First-principles data

Q: What does PBEsol give for Cd5 Hg2 S1 Te6 [Cm, no. 8] (+2.4% biaxial strain in (001), no Poisson relaxation) (remark: doubtful: two programs disagree under PBEsol)?
A: The elastic strain energy is 10.25 meV atom⁻¹.